reaction chd* → cyclo[CH2CHCHCHCHCH]* + H* on Ir(111) precovered with 1.9 (MeCp) per nm², 1.61 nm² cell, chd: 1,3-cyclohexadiene by harmonic transition-state theory on rev-vdW-DF2 (remark: this method missed its lab check on clean surfaces' barriers; may be too fast, as any rise to the separated fragments isn't counted) => log10 of the forward rate constant in s⁻¹ at 200 °C 7.3, log10 of the forward rate constant in s⁻¹ at 300 °C 8.3, log10 of the forward rate constant in s⁻¹ at 400 °C 9.1
SiCl2N(CH3)2* → SiClN(CH3)2* + Cl* on the Ni/Si-terminated NiSi(010) surface (lattice parameters b < a < c) by harmonic transition-state theory on optB88-vdW//rev-vdW-DF2 (remark: the same calculation in rev-vdW-DF2 missed its lab check on barriers; the barrier may be too low, as DFT didn't follow the whole path) => log10 of the forward rate constant in s⁻¹ at 200 °C 9.6, log10 of the forward rate constant in s⁻¹ at 300 °C 10.1, log10 of the forward rate constant in s⁻¹ at 400 °C 10.4, 300 °C reverse rate constant per site at unit coverages, log10(k/s⁻¹) 3.2
acac_ad + CH3CH2OH_ad → Hacac_ad + CH3CH2O_ad on the (111) surface of Pt, Hacac: acetylacetone (enol), acac: acetylacetonate by harmonic transition-state theory on rev-vdW-DF2 (remark: this method missed its lab check on barriers) => 200 °C forward rate constant per site at unit coverages, log10(k/s⁻¹) 10.3, 300 °C forward rate constant per site at unit coverages, log10(k/s⁻¹) 10.7, 400 °C forward rate constant per site at unit coverages, log10(k/s⁻¹) 10.9, 300 °C reverse rate constant per site at unit coverages, log10(k/s⁻¹) 13.1
Al(CH3)2Cl* dissociation to Al(CH3)2* and Cl* on the Al/Rh-terminated RhAl(110) surface at a preadsorbed CH3 coverage of 7.9 nm⁻², 1.01 nm² cell by harmonic transition-state theory on RPBE//rev-vdW-DF2 (remark: the saddle has no imaginary mode on a rigid slab; the layer rearranges into a higher form than its reference, and a lower one may exist; may be too fast, as any rise to the separated fragments isn't counted; the reactant is unbound in this method, so this means little) => log10 of the forward rate constant in s⁻¹ at 200 °C -27.9, log10 of the forward rate constant in s⁻¹ at 300 °C -21.2, log10 of the forward rate constant in s⁻¹ at 400 °C -16.5
reaction CO* → C* + O* on Mo(110) precovered with 2.3 acac per nm², 1.75 nm² cell, acac: acetylacetonate by harmonic transition-state theory on rev-vdW-DF2 (remark: this method missed its lab check on clean surfaces' barriers; the layer has a lower arrangement that the search missed) => log10 of the forward rate constant in s⁻¹ at 200 °C 3.7, log10 of the forward rate constant in s⁻¹ at 300 °C 5.1, log10 of the forward rate constant in s⁻¹ at 400 °C 6.1, 300 °C reverse rate constant per site at unit coverages, log10(k/s⁻¹) -9.9
CH2CHCCH* → CHCHCCH* + H* on Rh(100) by harmonic transition-state theory on rev-vdW-DF2 (remark: this method missed its lab check on barriers) => log10 of the forward rate constant in s⁻¹ at 200 °C 10.2, log10 of the forward rate constant in s⁻¹ at 300 °C 10.7, log10 of the forward rate constant in s⁻¹ at 400 °C 11.1, 300 °C reverse rate constant per site at unit coverages, log10(k/s⁻¹) 8.7, log10 of the reactive sticking probability at 300 °C 0.0
SiH2I2* dissociation into SiHI2* and H* on Si-terminated TaSi2(10-12) with 15.7 preadsorbed F atoms per nm², 1.53 nm² cell by harmonic transition-state theory on r²SCAN+rVV10//rev-vdW-DF2 (remark: the same calculation in rev-vdW-DF2 missed its lab check on clean surfaces' barriers; the surface itself rearranges; it may split as it lands; the layer has a lower arrangement that the search missed; the layer rearranges into a lower form than its reference; the search may have missed a lower arrangement of the layer; may include a further rebuilding of the surface) => log10 of the forward rate constant in s⁻¹ at 200 °C -0.1, log10 of the forward rate constant in s⁻¹ at 300 °C 2.1, log10 of the forward rate constant in s⁻¹ at 400 °C 3.6
fragmentation of surface-bound Si3H8 into SiH3SiH2 and SiH3 adsorbates on Si-terminated NbSi2(10-12) after preadsorption of 5.2 × 10¹⁴ I atoms/cm², 1.53 nm² cell by harmonic transition-state theory on r²SCAN+rVV10//rev-vdW-DF2 (remark: the same calculation in rev-vdW-DF2 missed its lab check on clean surfaces' barriers; an adsorbed state may be short-lived; DFT didn't follow the whole path) => log10 of the forward rate constant in s⁻¹ at 200 °C 1.7, log10 of the forward rate constant in s⁻¹ at 300 °C 3.4, log10 of the forward rate constant in s⁻¹ at 400 °C 4.6
dissociation of adsorbed CH3CH(CH3)OH into adsorbed CH3CH(CH3)O and H on CH2CHCHCH2-precovered Ru(0001) (2.0 CH2CHCHCH2 per nm²), 1.02 nm² cell by harmonic transition-state theory on optB88-vdW//rev-vdW-DF2 (remark: the same calculation in rev-vdW-DF2 missed its lab check on clean surfaces' barriers; may be too fast, as any rise to the separated fragments isn't counted) => log10 of the forward rate constant in s⁻¹ at 200 °C 9.0, log10 of the forward rate constant in s⁻¹ at 300 °C 9.7, log10 of the forward rate constant in s⁻¹ at 400 °C 10.2
reaction Ru(tmm)(CO)3* → Ru(CH2C(CH)CH2)(CO)3* + H* on Al/Ru-terminated RuAl(110), tmm: trimethylenemethane by harmonic transition-state theory on r²SCAN+rVV10//rev-vdW-DF2 (remark: the same calculation in rev-vdW-DF2 missed its lab check on barriers; a pose with a barely broken bond is lower; the slab's lower magnetic state isn't used) => log10 of the forward rate constant in s⁻¹ at 200 °C 11.6, log10 of the forward rate constant in s⁻¹ at 300 °C 11.8, log10 of the forward rate constant in s⁻¹ at 400 °C 12.0
AlH3Cl* → AlH2Cl* + H* step on a η2-CuAl(001) slab with Al/Cu termination, Miller indices referred to axes b < c < a by harmonic transition-state theory on rev-vdW-DF2 (remark: this method missed its lab check on barriers) => log10 of the forward rate constant in s⁻¹ at 200 °C 8.0, log10 of the forward rate constant in s⁻¹ at 300 °C 8.9, log10 of the forward rate constant in s⁻¹ at 400 °C 9.5, 300 °C reverse rate constant per site at unit coverages, log10(k/s⁻¹) 10.3
Al(C2H5)2* + CuCl* → Al(C2H5)2Cl* + Cu* reaction on the θ phase of CuAl2, (101) surface, Al/Cu-terminated by harmonic transition-state theory on optB88-vdW//rev-vdW-DF2 (remark: the same calculation in rev-vdW-DF2 missed its lab check on barriers; the saddle is only one stage's, and another may be higher; DFT didn't follow the whole path) => 200 °C forward rate constant per site at unit coverages, log10(k/s⁻¹) 11.9, 300 °C forward rate constant per site at unit coverages, log10(k/s⁻¹) 11.9, 400 °C forward rate constant per site at unit coverages, log10(k/s⁻¹) 11.8, 300 °C reverse rate constant per site at unit coverages, log10(k/s⁻¹) 9.4
elementary step SiH3N(CH3)2* → N(CH3)2* + SiH3* on the Si-terminated C54-TiSi2(111) slab bearing 8.8 CH3 species per nm², 1.36 nm² cell by harmonic transition-state theory on RPBE//rev-vdW-DF2 (remark: the surface itself rearranges; an adsorbed state may be short-lived; it may split as it lands; the barrier may be far too high, as the path may not begin at the reactant's lowest pose; the layer rearranges into a higher form than its reference, and a lower one may exist; may include a further rebuilding of the surface; the barrier may be far too high, as the top wasn't joined to the reactant; no saddle, as the path falls straight to the products; may be too fast, as any rise to the separated fragments isn't counted; the reactant is unbound in this method, so this means little) => log10 of the forward rate constant in s⁻¹ at 200 °C -30.2, log10 of the forward rate constant in s⁻¹ at 300 °C -23.3, log10 of the forward rate constant in s⁻¹ at 400 °C -18.5
elementary step Pt(CH3)2(CO)2* → Pt(CH2)(CH3)(CO)2* + H* on the Si-precovered (15.8 per nm²) Si-terminated PtSi(011) surface, axes b < a < c, 1.58 nm² cell by harmonic transition-state theory on r²SCAN+rVV10//rev-vdW-DF2 (remark: the same calculation in rev-vdW-DF2 missed its lab check on clean surfaces' barriers; the surface itself rearranges; the search may have missed a lower arrangement of the layer; a lower path, on which other bonds change too, may exist; may be too fast, as any rise to the separated fragments isn't counted) => log10 of the forward rate constant in s⁻¹ at 200 °C -1.0, log10 of the forward rate constant in s⁻¹ at 300 °C 1.3, log10 of the forward rate constant in s⁻¹ at 400 °C 3.0, log10 of the reactive sticking probability at 300 °C -6.4
loss of one H atom from adsorbed CH3CCHCCH3 to the Co/Si-terminated CoSi2(110) surface, leaving CH3CCHCCH2* and H* by harmonic transition-state theory on optB88-vdW//rev-vdW-DF2 (remark: the same calculation in rev-vdW-DF2 missed its lab check on barriers) => log10 of the forward rate constant in s⁻¹ at 200 °C 1.8, log10 of the forward rate constant in s⁻¹ at 300 °C 3.7, log10 of the forward rate constant in s⁻¹ at 400 °C 5.0, 300 °C reverse rate constant per site at unit coverages, log10(k/s⁻¹) 6.5
SiHCl3* dissociation to SiCl3* + H* on the (112) face of Si-terminated tetragonal MoSi2 carrying 1.8 C6H6 per nm², 1.65 nm² cell by harmonic transition-state theory on optB88-vdW//rev-vdW-DF2 (remark: the same calculation in rev-vdW-DF2 missed its lab check on clean surfaces' barriers; only an estimate, as no saddle converged; may be too fast, as any rise to the separated fragments isn't counted) => log10 of the forward rate constant in s⁻¹ at 200 °C 6.9, log10 of the forward rate constant in s⁻¹ at 300 °C 7.8, log10 of the forward rate constant in s⁻¹ at 400 °C 8.4
reaction Ni(Me-amd)2* → Ni(Me-amd)* + Me-amd* on Al/Ni-terminated NiAl(110) precovered with 1.8 CH3CH(CH2)CH3 per nm², 1.64 nm² cell, Me-amd: N,N'-dimethylacetamidinate by harmonic transition-state theory on RPBE//rev-vdW-DF2 (remark: may be too fast, as any rise to the separated fragments isn't counted) => log10 of the forward rate constant in s⁻¹ at 200 °C 7.2, log10 of the forward rate constant in s⁻¹ at 300 °C 8.5, log10 of the forward rate constant in s⁻¹ at 400 °C 9.4, log10 of the probability of reaction per impinging gas molecule at 300 °C, provided the layer does not block it -7.1
reaction cyclo[CCHCHCHCH]* → cyclo[CCCHCHCH]* + H* on Mo/N-terminated β-Mo2N(001) by harmonic transition-state theory on rev-vdW-DF2 (remark: this method missed its lab check on barriers) => log10 of the forward rate constant in s⁻¹ at 200 °C 8.4, log10 of the forward rate constant in s⁻¹ at 300 °C 9.2, log10 of the forward rate constant in s⁻¹ at 400 °C 9.9, 300 °C reverse rate constant per site at unit coverages, log10(k/s⁻¹) 7.1
reaction Hf(N(CH3)2)3(NH3)(Cp)* → Hf(N(CH3)2)3(Cp)* + NH3* on Hf/N-terminated HfN(100) by harmonic transition-state theory on rev-vdW-DF2 (remark: this method missed its lab check on barriers) => log10 of the forward rate constant in s⁻¹ at 200 °C 11.2, log10 of the forward rate constant in s⁻¹ at 300 °C 11.5, log10 of the forward rate constant in s⁻¹ at 400 °C 11.7, 300 °C reverse rate constant per site at unit coverages, log10(k/s⁻¹) 6.3
surface reaction AlBrI3* → AlBrI2* + I* on aluminum-terminated D023-ZrAl3(110) by harmonic transition-state theory on r²SCAN+rVV10//rev-vdW-DF2 (remark: the same calculation in rev-vdW-DF2 missed its lab check on barriers; no saddle, as the path falls straight to the products) => log10 of the forward rate constant in s⁻¹ at 200 °C 10.6, log10 of the forward rate constant in s⁻¹ at 300 °C 11.0, log10 of the forward rate constant in s⁻¹ at 400 °C 11.3, 300 °C reverse rate constant per site at unit coverages, log10(k/s⁻¹) -1.4
reaction ScCp2Cl* → ScCp2* + Cl* on Al/Sc-terminated Al3Sc(111) precovered with 10.3 Sc per nm², 2.03 nm² cell by harmonic transition-state theory on RPBE//rev-vdW-DF2 (remark: the program warned about an electronic state; an adsorbed state may be short-lived; it may split as it lands; may be too fast, as any rise to the separated fragments isn't counted) => log10 of the forward rate constant in s⁻¹ at 200 °C 11.6, log10 of the forward rate constant in s⁻¹ at 300 °C 11.8, log10 of the forward rate constant in s⁻¹ at 400 °C 11.9
reaction cyclo[CH(SiCl2)CHCHCHCH]* → (Cp)* + SiCl2* on Si-terminated Mo5Si3(110) by harmonic transition-state theory on RPBE//rev-vdW-DF2 => log10 of the forward rate constant in s⁻¹ at 200 °C 4.7, log10 of the forward rate constant in s⁻¹ at 300 °C 6.3, log10 of the forward rate constant in s⁻¹ at 400 °C 7.4, 300 °C reverse rate constant per site at unit coverages, log10(k/s⁻¹) 7.0
reaction Ti(CH3)2Cp2* → Ti(CH3)2(Cp)* + (Cp)* on Si-terminated TiSi(210) (axes b < c < a) by harmonic transition-state theory on rev-vdW-DF2 (remark: this method missed its lab check on barriers; DFT didn't follow the whole path; the saddle is mainly another motion than the bond's breaking) => log10 of the forward rate constant in s⁻¹ at 200 °C 0.3, log10 of the forward rate constant in s⁻¹ at 300 °C 2.6, log10 of the forward rate constant in s⁻¹ at 400 °C 4.1, 300 °C reverse rate constant per site at unit coverages, log10(k/s⁻¹) -7.4, log10 of the reactive sticking probability at 300 °C -6.1
dissociation step *SiH3SiH2SiH2 → *SiH3SiH2 + *SiH2 on the (0001) facet of Ti5Si3 terminated by both Si and Ti by harmonic transition-state theory on optB88-vdW//rev-vdW-DF2 (remark: the same calculation in rev-vdW-DF2 missed its lab check on barriers; the program warned about an electronic state; an adsorbate has partly split; only an estimate, as no saddle converged) => log10 of the forward rate constant in s⁻¹ at 200 °C 3.9, log10 of the forward rate constant in s⁻¹ at 300 °C 5.5, log10 of the forward rate constant in s⁻¹ at 400 °C 6.6